amorphous HfN₀.₅₂O₁.₂₂ gate dielectric on 1L-WS₂
functional: dielectric-dependent PBE0
remark: a learned potential made the glass; this method failed its lab check
theoretical dielectric film band gap (Eg): 4.308 eV

substitutional Mg on the In site at the Au(001)/InP(001) interface, incorporated dose: 1.43x10^14 at/cm2
functional: HSE
remark: a lone dopant may differ; an idealized interface; the same calculation in r2SCAN failed its lab check on Si and Ge
ΔΦBn (doped − undoped): 0.16 eV

CoAl(111) on top of Sr₃P₂O₈(0001)
functional: r2SCAN+rVV10
remark: this method failed a lab check: work of separation
ideal work of separation: 0.73 J/m^2

TmIn₃(110) on top of Sm₂O₂S(011̄1)
functional: r2SCAN+rVV10
minimum distance across the interface d_min: 2.08 Å
interface dipole potential step ΔV: 0.70 eV

1L-Sb₂Te₃ contacted by Rh(110)
functional: r2SCAN+rVV10 with HSE06 band edges
remark: the sheet didn't stay whole; this method failed a lab check: a barrier's change between two contacts, against spectra
n-type Schottky barrier: -0.132 eV
p-type Schottky barrier: 0.866 eV

interface between NiBi₂ and AlGaAs₂(110)
functional: r²SCAN
interface energy per unit area: 0.67 J/m^2

HoAs(100) on top of BaCu₄S₃(010)
functional: r2SCAN+rVV10
minimum distance across the interface d_min: 2.39 Å
interface dipole potential step ΔV: 1.66 eV

Pm-3m NiAl(110) on P-3m1 CaMg2Sb2(0001)
functional: r2SCAN+rVV10
remark: this method failed a lab check: work of separation
ideal work of separation: 1.31 J/m^2

LaSn₃(111) on top of Bi₂Te₃(0001)
functional: r2SCAN+rVV10
remark: this method failed a lab check: work of separation
ideal work of separation: 0.50 J/m^2

cubic HfO₂(110)/CaMoO₄(001) heterostructure
functional: r2SCAN+rVV10 with HSE06 band edges
ΔEv (HfO₂ relative to CaMoO₄): 1.31 eV
ΔEc (HfO₂ relative to CaMoO₄): 1.92 eV

P-3m1 HfS2(0001) on P-1 In4Sn3O12(01-1)
functional: r2SCAN+rVV10 with HSE06 band edges
ΔEv (HfS₂ relative to In₄Sn₃O₁₂): 0.92 eV
ΔEc (HfS₂ relative to In₄Sn₃O₁₂): -0.02 eV

vertical GeH/W₀.₂₅Mo₀.₇₅Te₂ heterostructure of monolayers
functional: r2SCAN+rVV10 with HSE06 band edges
ΔEc (GeH relative to W0.25Mo0.75Te2): 0.501 eV

AgAlSe₂(110)/InGaP₂(100) [zincblende (110)] heterostructure, fit 2
functional: HSE
remark: this method missed its lab check
ΔEv (AgAlSe₂ relative to InGaP₂): -0.57 eV
ΔEc (AgAlSe₂ relative to InGaP₂): -0.05 eV

I4/mcm Mo5Si3(101) on Pbcm TlF(100)
functional: r2SCAN+rVV10
minimum distance across the interface d_min: 2.75 Å
interface dipole potential step ΔV: 1.49 eV

Dy₂O₃(110)/Si(110) heterostructure
functional: r2SCAN+rVV10 with HSE06 band edges
remark: 4f levels left out
ΔEv (Dy₂O₃ relative to Si): -3.74 eV
ΔEc (Dy₂O₃ relative to Si): 0.63 eV

interface between Ti₅Sn₃ and 6H-SiC(0001)
functional: r2SCAN with HSE06 band edges
remark: this method failed its lab check
n-type Schottky barrier: 0.66 eV
p-type Schottky barrier: 2.25 eV

interface between VB₂ and AlN(0001̄)
functional: r²SCAN
interface energy per unit area: 2.58 J/m^2

Cu₂SiSe₃(010)/KCl(110) heterostructure
functional: r2SCAN+rVV10 with HSE06 band edges
ΔEv (Cu₂SiSe₃ relative to KCl): 3.00 eV
ΔEc (Cu₂SiSe₃ relative to KCl): -2.18 eV

amorphous La0.6Ta0.4O1.9 on 4H-SiC
functional: r2SCAN with hybrid band edges
remark: a learned potential made the glass; this method failed a lab check: barrier for electrons
conduction band offset (CBO, La₀.₆Ta₀.₄O₁.₉ relative to 4H-SiC): 0.373 eV

Sc₃InN(110) on top of La₂Hf₂O₇(110)
functional: r2SCAN+rVV10
minimum distance across the interface d_min: 1.93 Å
interface dipole potential step ΔV: 0.99 eV

interface between Pt₃Zn and SiGe(001)
functional: r²SCAN
interface energy per unit area: -1.08 J/m^2

interface of GaP₀.₁₈₇₅As₀.₈₁₂₅ with MgS (substrate: Ge(110))
functional: HSE06+SOC
remark: this method failed a lab check: barrier for electrons
ΔEc (MgS relative to GaP0.1875As0.8125): 0.474 eV

Sc₂O₃(100) on top of ScTaO₄(010)
functional: r2SCAN+rVV10
ideal work of separation: 1.47 J/m^2
minimum distance across the interface d_min: 2.03 Å
interface dipole potential step ΔV: 0.04 eV

GaP(110)/GaAs(110) heterostructure
functional: r2SCAN+rVV10 with HSE06 band edges
remark: this method missed its lab check
ΔEc (GaP relative to GaAs): 0.31 eV